DFT results

Formula  Case  Method  Remark  Result
amorphous mixed oxide of indium, gallium and zinc in the atomic proportions 10:1:1  In atom (bonded to 6 O at 2.09 to 2.31 Å) (the lower in coupling of 2 such), defect-free, quenched sample 5  LAK on r²SCAN geometries  such values missed their lab check, which had only other elements; a learned potential made the glass  ¹¹⁵In quadrupolar coupling constant C_Q -170 MHz
non-crystalline In2O3  In atom (bonded to 5 O; 3.13 Å from the defect) at an O vacancy holding one H (charge -1; as H on metal; the missing O was bonded to 4 In; nearest metals In at 1.9 Å, In at 2.2 Å, In at 2.4 Å, In at 2.4 Å and In at 3.4 Å)  DFT (r2SCAN)  such values missed their lab check, which had only other elements; a learned potential made the glass; it may ionize in a larger cell; metals trap two of the electrons, and in HSE06 such forms are almost never as stable as charge +1; includes a lasting rearrangement of the glass  ¹¹⁵In quadrupolar coupling constant C_Q 248 MHz; EFG tensor asymmetry 0.37
amorphous In-Zn oxide (In:Zn = 5:1)  In atom (bonded to 6 O; 3.60 Å from the defect) at an O vacancy (charge +2; the missing O was bonded to 3 In; nearest metals In at 2.3 Å, In at 2.5 Å, In at 3.2 Å, In at 3.6 Å and In at 3.7 Å)  DFT (r2SCAN)  such values missed their lab check, which had only other elements; a learned potential made the glass; includes a lasting rearrangement of the glass  ¹¹⁵In quadrupolar coupling constant C_Q 138 MHz; EFG tensor asymmetry 0.65
amorphous mixed oxide of indium, gallium and zinc in the atomic proportions 3:1:1  In atom (bonded to 6 O; 3.19 Å from the defect) at interstitial H (charge -1; as a hydroxyl; nearest metals Zn at 2.5 Å, Ga at 2.7 Å, In at 2.7 Å, Zn at 2.7 Å and In at 2.9 Å)  LAK on r²SCAN geometries  such values missed their lab check, which had only other elements; a learned potential made the glass; it may ionize in a larger cell; metals trap two of the electrons, and in HSE06 such forms are almost never as stable as charge +1  ¹¹⁵In quadrupolar coupling constant C_Q -252 MHz
amorphous In-Ga-Zn oxide (In:Ga:Zn = 3:2:1)  In atom (bonded to 5 O; 2.54 Å from the defect) at an O vacancy (charge +2; the missing O was bonded to 1 In, 1 Ga and 1 Zn; nearest metals Ga at 2.2 Å, In at 2.5 Å, Zn at 2.6 Å, In at 3.1 Å and Ga at 3.5 Å)  DFT (r2SCAN)  such values missed their lab check, which had only other elements; a learned potential made the glass  ¹¹⁵In quadrupolar coupling constant C_Q -273 MHz; EFG tensor asymmetry 0.56
amorphous In-Zn-O with In:Zn = 2:1  In atom (bonded to 6 O; 2.64 Å from the defect) at interstitial H (charge +1; as a hydroxyl; nearest metals Zn at 2.4 Å, In at 2.5 Å, In at 2.6 Å, In at 2.7 Å and Zn at 2.8 Å)  DFT (r2SCAN)  such values missed their lab check, which had only other elements; a learned potential made the glass  ¹¹⁵In quadrupolar coupling constant C_Q -284 MHz; EFG tensor asymmetry 0.61
amorphous In-Ga oxide (In:Ga = 2:1)  In atom (bonded to 5 O; 3.48 Å from the defect) at an O vacancy holding one H (charge -1; as H on metal; the missing O was bonded to 2 In and 1 Ga; nearest metals In at 1.6 Å, Ga at 1.8 Å, In at 2.2 Å, In at 3.5 Å and In at 3.5 Å)  LAK on r²SCAN geometries  such values missed their lab check, which had only other elements; a learned potential made the glass; it may ionize in a larger cell; metals trap two of the electrons, and in HSE06 such forms are almost never as stable as charge +1  ¹¹⁵In quadrupolar coupling constant C_Q -229 MHz
amorphous In-Zn-O with In:Zn = 1:1  In atom (with a share of the trapped electrons; neighbours O at 2.12, 2.13, 2.14 and 2.24 Å; nearest metal Zn at 2.66 Å; 3.12 Å from the defect) at interstitial H (charge -1; as a hydroxyl; nearest metals In at 2.5 Å, In at 2.7 Å, In at 2.8 Å, In at 2.8 Å and In at 3.1 Å)  LAK on r²SCAN geometries  such values missed their lab check, which had only other elements; a learned potential made the glass; it may ionize in a larger cell; metals trap two of the electrons, and in HSE06 such forms are almost never as stable as charge +1  ¹¹⁵In quadrupolar coupling constant C_Q -134 MHz; EFG tensor asymmetry 0.67
amorphous In-Ga-O with In:Ga = 1:1  In atom (neighbours O at 2.08, 2.16, 2.17, 2.17, 2.32 and 2.32 Å; nearest metal Ga at 3.02 Å; 3.78 Å from the defect) at interstitial H (charge +1; as a hydroxyl; nearest metals In at 2.4 Å, Ga at 2.4 Å, Ga at 2.5 Å, In at 2.6 Å and In at 3.8 Å)  HSE06 on r²SCAN geometries  such values missed their lab check, which had only other elements; a learned potential made the glass  ¹¹⁵In quadrupolar coupling constant C_Q -182 MHz; EFG tensor asymmetry 0.31
amorphous mixed oxide of indium, gallium and zinc in the atomic proportions 4:1:1  In atom (bonded to 5 O; 3.87 Å from the defect) at an O vacancy holding two H (charge 0; as two H on metals; the missing O was bonded to 4 In; nearest metals In at 2.1 Å, In at 2.2 Å, In at 2.3 Å, In at 2.4 Å and Ga at 3.2 Å)  HSE06 on r²SCAN geometries  such values missed their lab check, which had only other elements; a learned potential made the glass  ¹¹⁵In quadrupolar coupling constant C_Q -205 MHz
amorphous In-Zn oxide (In:Zn = 1:2)  In atom (bonded to 6 O; to 5 O without the defect; 3.86 Å from the defect) at interstitial H (charge -1; as a hydroxyl; nearest metals Zn at 2.5 Å, Zn at 2.5 Å, In at 2.7 Å, In at 2.9 Å and Zn at 3.0 Å)  DFT (r2SCAN)  such values missed their lab check, which had only other elements; a learned potential made the glass; it may ionize in a larger cell; metals trap two of the electrons, and in HSE06 such forms are almost never as stable as charge +1; includes a lasting rearrangement of the glass  ¹¹⁵In quadrupolar coupling constant C_Q 92 MHz; EFG tensor asymmetry 0.60
amorphous In-Ga-O with In:Ga = 1:2  In atom (bonded to 5 O and 1 H; to 5 O without the defect; 2.45 Å from the defect) at interstitial H (charge -1; as H on metal; nearest metals Ga at 1.7 Å, In at 1.9 Å, In at 2.4 Å, Ga at 2.9 Å and Ga at 3.4 Å)  HSE06 on r²SCAN geometries  such values missed their lab check, which had only other elements; a learned potential made the glass; usually not the lowest form at this charge  ¹¹⁵In quadrupolar coupling constant C_Q -200 MHz